With DFT (PBEsol), we obtain for Hg3 Ru2 Y1 (#191) a formation energy of 0.22 eV per atom.
Calculations on BaZnO2 (P3121) with hybrid DFT (HSE06) yield a lattice parameter a of 5.894 Å, a unit-cell parameter c of 6.734 Å, a mass density of 5.770 g/cm³, a ⟨dNN⟩ of 2.113 Å, a minimum distance from Zn to its nearest neighbors of 1.935 Å and a largest Zn–ligand distance in the first coordination shell of 2.031 Å. Measurements on it find a = 5.886 Å (hexagonal, distorted low-quartz type).
With PET-OMat-S (machine-learned potential), we obtain for Ta3Sn (Pm-3n) (+3% uniaxial strain along [111], other dimensions held) a strain energy per atom of 10.59 meV per atom and a uniaxial stress (+ tensile, − compressive) of 5.867 GPa.
Calculations on Al1 Co1 Cu1 Ni1 (#47) with SevenNet-0 (machine-learned potential) (remark: doubtful: it relaxed to a cell whose proportions differ from the given one's by over 8%) yield a volume of 11.6 A^3/atom.
With BLYP, we obtain for Pd6 Sb1 Sc1 (#123) a mean density of states in a window of roughly ±0.2 eV centred on EF of 0.364 states/eV per atom.
Calculations on chalcopyrite CuBSe₂ (#122) (pressure: 6 GPa) with SCAN yield a volume of 15.9 A^3/atom.
Calculations on BaCaSn2O6 (P4/mmm) with DFT (PBEsol) yield a calculated band gap of 1.24 eV.
With PBEsol+DMFT, we obtain for Co6 Mg1 Sc1 Ti4 (#139) (pressure: 15 GPa) a largest screened d-shell local moment in the paramagnetic phase of 0.275 Bohr magnetons, an instantaneous d-shell moment (maximum over sites) of 1.618 Bohr magnetons and a mass enhancement factor of 1.374.
With DFT (r2SCAN), we obtain for In2 O1 Sr6 (#225) (+1% uniaxial deformation along [111]) a calculated band gap of 0.00 eV.
Calculations on Fe6 Ir1 V1 (#123) with DFT (PBEsol) (remark: doubtful) yield a formation energy of -0.07 eV per atom.
With DFT (r2SCAN), we obtain for Co1 Ni1 Ru4 Ta2 (#123) a formation energy of -0.21 eV per atom.
With HSEsol, we obtain for Al2 Ir1 Mn2 Pt1 Rh2 (#115) a mean density of states in a window of roughly ±0.2 eV centred on EF of 0.125 states/eV per atom, a spin polarization ratio near the Fermi energy of 18.02 % and a maximum spin magnetic moment on a single atom of 4.139 Bohr magnetons.
Calculations on Mn1 Si1 Te4 Tl2 (#121) with MACE-MPA-0 (machine-learned potential) yield a volume of 32.8 A^3/atom.
With rVV10, we obtain for C₆H₁₁NS₅ (#1) (remark: without LO-TO splitting) a top zone-centre optical mode of 3127 cm^-1.
Calculations on Ag1 Cu1 In8 Ni2 (#89) with rVV10 (remark: doubtful: it includes the strain energy of another functional's geometry) yield a formation energy of -0.02 eV per atom.
With SevenNet-0 (machine-learned potential), we obtain for In3 Pt7 (#12) (-0.8% uniaxial deformation along [010]) a volume of 17.0 A^3/atom.